First-principles data

Task: estimate the optB88-vdW//r2SCAN+rVV10 result for the reaction MoCp2H2 → C10H11Mo* + H* (by C-H scission, with the H going to the surface's N; MoCp2H2 = bis(cyclopentadienyl)dihydridomolybdenum) on TiN(100) (clean surface) (A = 1.16 nm² per cell) (remark: not checked against measurements).
Answer: reaction energy (from the separated reactants to the adsorbed products) -0.93 eV

Q: What does PBEsol on HSE06 geometries give for an oxygen interstitial (O_i) in alpha-quartz silica (charge +1, spin 1/2, about C1 symmetry, nucleus: Si with 4 O at 1.58 to 1.77 Å, 2.65 Å from the atom with the most spin)?
A: The net spin on the atom (in its Voronoi cell) is -0.003 electrons.

Task: estimate the a collision-limit estimate on PBE0-D3(BJ) result for the gas-phase reaction Be(OEt)2 → Be(OEt) + OEt (remark: not checked against measurements).
Answer: log10 of an upper bound on the high-pressure rate constant in s⁻¹ (200 °C) -33.7, log10 of an upper bound on the high-pressure rate constant in s⁻¹ (300 °C) -24.4 and log10 of an upper bound on the high-pressure rate constant in s⁻¹ (400 °C) -17.8

Task: estimate the r²SCAN result for boron trapped by the nickel vacancy in Ni3Si (trinickel silicide) (Pm-3m) (B coordinated by 8 Ni and 4 Si, vacancy formation energy included, B referenced to α-rhombohedral boron and removed Ni to elemental Ni) (remark: not checked against measurements).
Answer: solution energy (without zero-point energy) 1.03 eV

Q: What does r2SCAN+rVV10 on rescaled rev-vdW-DF2 geometries give for one As atom filling a single Ir vacancy 2.3 Å beneath the Al/Ir-terminated (110) facet of IrAl (remark: the same calculation in rev-vdW-DF2 missed its lab check on pure metals)?
A: The substitution energy (As taken from gaseous AsH3 minus 3/2 H2, Ir returned to solid Ir) is 2.45 eV and the segregation energy (from the like site 4.4 Å deep, negative if this site is favored) is -0.92 eV.

Q: What does scalar-relativistic r2SCAN give for an isolated neutral Mn–Re atom pair (pair energy minus the sum of the isolated-atom energies, lowest state found) (remark: not checked against measurements)?
A: The interaction energy (0.7 Å apart) is 686.0 eV, the interaction energy (0.8 Å apart) is 380.9 eV and the interaction energy (0.9 Å apart) is 217.3 eV.

Task: estimate the transition-state theory on r2SCAN+rVV10 with PBEsol's prefactor result for an adsorbed Cu monomer on Rh(111) stretched biaxially by 3% (remark: not checked against measurements; the slab's magnetism may be an artefact; only a scale, as the barrier is under 3 kT).
Answer: rate per path of hopping in the easiest direction (250 °C) 1.3e+11 s⁻¹ and rate per path of hopping in the easiest direction (400 °C) 2.4e+11 s⁻¹

Q: What does ωB97M-V//ωB97X-D3(BJ) give for the gas-phase dissociative ionization e⁻ + MgCpH → MgH + Cp⁺ + 2 e⁻ (remark: not checked against measurements)?
A: The thermochemical threshold energy at 0 K is 12.03 eV.

Task: estimate the r²SCAN result for an In atom (bonded to 5 O; to 6 O without the defect; 2.87 Å from the defect) at an O vacancy (charge +2; the missing O was bonded to 1 In, 1 Ga and 1 Zn; nearest metals Zn at 2.1 Å, Ga at 2.7 Å, In at 2.9 Å, Zn at 3.4 Å and Ga at 3.5 Å) in a-InGaZnO (In:Ga:Zn = 1:2:1) (remark: not checked against measurements; a learned potential made the glass; includes a lasting rearrangement of the glass; without the cell's charged background, about 0.2 eV higher per unit of positive charge; with the core hole its sign may differ).
Answer: initial-state In 1s binding-energy shift (relative to its element's mean in the defect-free film) -0.05 eV and initial-state In 1s binding-energy shift (relative to the same atom without the defect) 0.01 eV

Q: What does HISS give for Ga-site W near the a-Al2O3/a-InGa3Zn2O8 interface (z = 6.3 Å into amorphous InGa3Zn2O8, with z = 0 at interface 1) (remark: one site in one model; shallow levels aren't counted; includes a wider rearrangement of the stack)?
A: The stable charge with the Fermi level at the VBM of amorphous InGa3Zn2O8 is 3 e and the stable charge with the Fermi level at the CBM of amorphous InGa3Zn2O8 is 1 e.

Task: estimate the r2SCAN + Kubo-Greenwood on PBEsol geometries result for randomly distributed substitutional Ru on Si sites in RuSi (ruthenium monosilicide) (Pm-3m) (6% of Si sites, equivalent to 2.8 per 100 total lattice sites, no thermal vibrations, isotropic average) (remark: not checked against measurements; over 15% unsure, as the sampled cells differ).
Answer: residual resistivity 83.0 μΩ cm and residual resistivity per defect concentration 29 μΩ cm per % of sites

Task: estimate the PBE0-D3(BJ)//ωB97X-D3(BJ) result for the gas-phase dissociative electron attachment e⁻ + VO(OMe)2 → VO(OMe)⁻ + OCH3 (remark: not checked against measurements).
Answer: thermochemical threshold energy at 0 K 2.75 eV

Q: What does ωB97M-V//r2SCAN+rVV10 give for H2O adsorbed on GaAs(100)-(2×2), ending in As-S pairs (coverage 0.78 per nm², intact) (remark: not checked against measurements)?
A: The adsorption energy (negative if bound) is -0.46 eV.

Task: estimate the RPBE result for an interstitial nitrogen impurity at the [1-10]-axis Σ9 (221) symmetric tilt boundary in RuAl (CsCl prototype) (solute concentration per unit boundary area: 1.25 nm⁻²) (remark: not checked against measurements).
Answer: segregation energy from the same sort of site in bulk RuAl (negative if bound) (most stable site) -0.65 eV

Task: estimate the r2SCAN+rVV10 result for one CH4 molecule in a-SiBCN (8 at.% H, Si28B24N54C8H10 supercell) (remark: not checked against measurements; the glass is a bond-switching model; for the intact gas, which may also react with the glass; in some cells counted from a lower form of the glass).
Answer: barrier to diffusion (highest point of the easiest path through the glass, relative to the lowest site, median over 5 cells) 2.30 eV and barrier to diffusion with zero-point energy (highest point of the easiest path through the glass, relative to the lowest site, median over 5 cells) 2.40 eV

Q: What does r2SCAN+rVV10//rev-vdW-DF2 give for the reaction AlH(CH3)2Cl* → AlH(CH3)Cl* + CH3* on Al/Rh-terminated RhAl(110) (remark: the same calculation in rev-vdW-DF2 missed its lab check; a bond is so stretched that an adsorbate may be little more than its pieces; only an estimate, as no saddle converged; the top lies below the separated reactants or products)?
A: The activation barrier from the adsorbed reactant is -0.04 eV.